First-principles data

## O-deficient, Ca-doped monoclinic ZrO$_2$ (P21/c), 3.12% of cation sites holding Ca and 1.56% of O sites empty for charge neutrality, +3% biaxial strain relative to the polar phase's (001) plane, lowest-energy orientation for this phase, one Zr$_{31}$CaO$_{63}$ SQS cell
r2SCAN+rVV10 results
mean Born effective charge of Ca: 2.54 e
mean Born effective charge of Zr: 5.26 e
mean Born effective charge of O: -2.63 e

## Si on the Al site at the coincidence interface between Al$_3$Sc(111) and N-terminated TiN(111), areal solute density 1/0.87 nm⁻², commensurate 1:4 surface cells, θ = 0°, ε(TiN) = -3.4%, -3.4%
RPBE results
remark: not checked against measurements; an idealized interface, with no sites tried inside the TiN
segregation energy from a substitutional site in bulk Al3Sc (negative if bound) (most stable site): -0.16 eV

## β-Si$_3$N$_4$(0001) with 6.0 NH$_2$/nm² and 6.0 NH/nm², band of the antisymmetric N-H stretch of hydrogen-bonded NH2 bonded to Hf and Si (one mode per cell) at the reacting site before the step N-HfCl3* + NH3 → N-HfCl2(NH2)* + HCl (earlier: HfCl4 binds at N-H and loses Cl as HCl), 1.5 nm² per periodic cell
DFT-PBEsol results
remark: not checked against measurements; rough, from few k-points
infrared intensity (per cell, summed over both in-plane directions): 350 km/mol

## amorphous GeS2, reaction Ge-S + HF → Ge-F + H-S of one molecule with one Ge-S bond, at one 2.25 Å bond picked for a low transition state, with the attacked Ge bonded to 4 S, and the leaving S to 2 Ge at an angle of 104° to the bond
r2SCAN on r2SCAN+rVV10 geometries results
remark: not checked against measurements; a learned potential made the glass; other bonds change too; includes a lasting rearrangement of the glass
energy of the molecule beside the bond before it reacts (relative to the free gas and the empty glass): -0.02 eV

## Ta substitutionals on Si sites at the (011) TB in C54 TiSi$_2$, 0.88 solutes/nm², a < b < c setting
DFT-r2SCAN results
remark: not checked against measurements
segregation energy from the same sort of site in bulk TiSi2 (negative if bound) (most stable site): -0.11 eV

## trigonal Ta$_2$N (space group No. 162), O$_\text{i}$ center, in equilibrium with H$_2$O and H$_2$ at 1 bar each, compound phases excluded
RPBE on rescaled r2SCAN geometries results
remark: not checked against measurements
log10 of the solubility in O atoms per host atom (100 °C): -17.8
log10 of the solubility in O atoms per host atom (400 °C): -10.9
log10 of the solubility in O atoms per host atom (800 °C): -7.6

## ring species cyclo[C(CHCH$_2$)CHCHCHCH] adsorbed on Si-terminated IrSi(011), axes ordered b < a < c
rev-vdW-DF2 results
shortest bond from adsorbate C to surface Si: 1.91 Å
shortest bond from adsorbate C to surface Ir: 2.22 Å
longest C-C bond length within the adsorbate: 1.54 Å

## bare Mo(110), reaction C2H5S* → C2H5* + S* at a full inhibitor layer of diethyl sulfide (bound by Et2S → C2H5S* + C2H5*; 2.6 per nm²), 1.54 nm² cell
transition-state theory on rev-vdW-DF2//r2SCAN+rVV10 results
remark: r2SCAN+rVV10 missed its lab check on layers' densities and losses; other bonds change too; the loss may only thin the layer; the product can fall back, so it assumes a further step that takes 1 s; the products may lie far above their lowest places; the reference surface relaxed to a lower form
log10 of the net rate per site in s⁻¹, ignoring competing reactions (150 °C): 4.7
log10 of the net rate per site in s⁻¹, ignoring competing reactions (250 °C): 3.8
log10 of the net rate per site in s⁻¹, ignoring competing reactions (350 °C): 3.2
log10 of the net rate per site in s⁻¹, ignoring competing reactions (450 °C): 2.8

## O$_2$ on clean Si$_{0.5}$Ge$_{0.5}$(100)-p(2×2) with buckled dimers, intact molecule, surface coverage 0.82 nm^-2
RPBE-D3//r2SCAN+rVV10 results
remark: the same calculation in r2SCAN+rVV10 missed its lab check; one random arrangement of the alloy; at best metastable, as a reacted form is lower in r2SCAN+rVV10
adsorption energy (negative if bound): -1.81 eV

## α-cristobalite SiO$_2$(101) with 4.9 Q3 silanols (single Si-OH) per nm², reaction O-InMe2* + O3 → O-InMe(OOOMe)* (oxidant's insertion; following O-H* + InMe3 → O-InMe2* + CH4; the grafted In is bonded to one O and one OH of the surface), in-plane supercell area 1.63 nm²
rev-vdW-DF2//r2SCAN+rVV10 results
remark: not checked against measurements; one determinant describes ozone poorly; the surface has already gained unpaired spins
activation barrier (from the adsorbed state): 0.00 eV

## one Bi atom on free-standing monolayer 1T-PtSe2 with one Se vacancy in the upper face
HSE06+rVV10 on r2SCAN+rVV10 geometries results
remark: not checked against measurements; may not be converged
barrier to pass through the sheet from where it lands (from above): 3.48 eV
barrier to pass through the sheet from where it lands (from below): 1.39 eV

## gas-phase ion-pair formation e⁻ + phenol → C6H5O⁺ (SMILES Oc1[c]cccc1) + H⁻ + e⁻
B2GP-PLYP-D3(BJ)//ωB97X-D3(BJ) results
remark: not checked against measurements
thermochemical threshold energy at 0 K: 12.78 eV

## amorphous indium gallium oxide (In:Ga = 3:1 in atomic ratio) with interstitial oxygen, ε$_F$ at the CBM, chemical potential from ½O$_2$, site with a peroxo group for q = 0, binding Ga (1.96 Å) and In (2.20 Å) through one O, Ga (1.88 Å) and In (2.56 Å) through the other
HISS results
remark: a learned potential made the glass; not checked against measurements, and a related check on crystals missed; one site in one model
formation energy (charge 0): 0.82 eV
formation energy (charge -2): -1.52 eV

## cyclo[CH$_2$CH$_2$CH$_2$CH$_2$CH$_2$]/CoSi$_2$(111) adsorption system (Si-terminated surface)
detailed balance with unit sticking on r2SCAN+rVV10//rev-vdW-DF2 results
remark: the same calculation in rev-vdW-DF2 missed its lab check on binding energies
log10 of the desorption rate constant in s⁻¹ (200 °C): 11.9
log10 of the desorption rate constant in s⁻¹ (300 °C): 12.5
log10 of the desorption rate constant in s⁻¹ (400 °C): 12.8

## Li interstitial in a-TiO$_2$, total charge +1, sample mean over the set of cells
r2SCAN+rVV10 on r2SCAN geometries results
remark: not checked against measurements; a learned potential made the glass
barrier to migrate 10 Å from its lowest site: 1.39 eV

## gas-phase reaction SiF3Cl → SiF2Cl + F
ωB97M(2)//PBE0-D3(BJ) results
bond dissociation enthalpy at 298 K: 666.5 kJ/mol

## gaseous InCl3(NH3), name: amminetrichloroindium
ωB97M-V//ωB97X-D3(BJ) results
change in the cation's energy on relaxing from the neutral's geometry: -1.02 eV
change in the anion's energy on relaxing from the neutral's geometry: -1.21 eV

## amorphous oxide with a metal composition of In:Ga:Zn = 1:1:2, Zn atom (bonded to 4 O at 1.91 to 2.08 Å), sample 3, generated by quenching, no defect introduced
r2SCAN with semicore states results
remark: such values missed their lab check; a learned potential made the glass; the sign means little, as η is near 1
quadrupole coupling C_Q of ⁶⁷Zn: 18.6 MHz

## gas-phase reaction CoCp2 + Si(OH)(NH2)3 → Co(OSi(NH2)3)Cp + CpH, second reactant: a molecular model of a silanol on nitride; surface modeled: silicon nitride
ωB97M-V//ωB97X-D3(BJ) results
remark: not checked against measurements; another of the model's groups binds in the highest saddle, which may lie too low; part of the path wasn't followed, so the barrier may be higher
activation enthalpy at 298 K (from separated reactants, doublet path): 89.5 kJ/mol

## amorphous In-Ga-Zn oxide (In:Ga:Zn = 1:3:2), In atom (neighbours O at 2.02, 2.05, 2.07 and 2.08 Å; H at 2.25 Å; nearest metal Zn at 2.88 Å; 2.25 Å from the defect) at interstitial H (charge 0; as H on metal; nearest metals In at 2.2 Å, Ga at 2.7 Å, Ga at 2.9 Å, Zn at 3.0 Å and Zn at 3.0 Å)
LAK on r2SCAN geometries results
remark: a learned potential made the glass; this form is never the stable one in HSE06
net s spin on the atom (in its PAW sphere): -0.013 electrons
net p spin on the atom (in its PAW sphere): -0.010 electrons
net d spin on the atom (in its PAW sphere): 0.014 electrons

## gas-phase dissociative electron attachment e⁻ + SiMe2(OtBu) → SiMe2 + OtBu⁻
r2SCAN-D4//ωB97X-D3(BJ) results
remark: not checked against measurements
thermochemical threshold energy at 0 K: 2.21 eV

## Al(CH3) adsorbed on Al/Ni-terminated NiAl(110) precovered with 12.8 Al per nm², 0.94 nm² cell
optB88-vdW//rev-vdW-DF2 results
remark: the same calculation in rev-vdW-DF2 missed its lab check on clean surfaces
formation energy (against Al(s), CH4(g) and H2(g)): -0.01 eV
change in adsorption energy from the clean surface (positive if weaker): 0.37 eV

## gaseous GaBr3(OMe2), name: tribromo(dimethyl ether)gallium
ωB97M-V//ωB97X-D3(BJ) results
Br 4p share of the orbital emptied by vertical ionization: 100 %
root-mean-square radius of the orbital emptied by vertical ionization: 2.3 Å

## a 4-layer stack of WSe2 in AbA BcB CbC BaB stacking, sites lettered from the bottom, anions in capitals
r2SCAN+rVV10 results
remark: not checked against measurements
valence band maximum relative to the vacuum above (at Γ): -5.133 eV
share of the valence band maximum on layer 1 from the bottom: 7 %
share of the valence band maximum on layer 2 from the bottom: 35 %
share of the valence band maximum on layer 3 from the bottom: 44 %
share of the valence band maximum on layer 4 from the bottom: 14 %
conduction band minimum relative to the vacuum above (at 0.53 of the way from Γ to K): -3.858 eV